Al3Ni5RuTe in P4/nmm; hybrid DFT (HSE06); max. atomic moment 0.75 μB; saturation magnetic polarisation Js 0.05 T
Ni7GaO12 in R3; DFT (r2SCAN) (remark: the magnetic order is undecided); max. atomic moment 1.50 μB; saturation magnetic polarisation Js 0.06 T; unsigned degree of spin polarisation at EF 100 %; ferromagnetic stabilization energy relative to the lowest competing magnetic order -6 meV per magnetic atom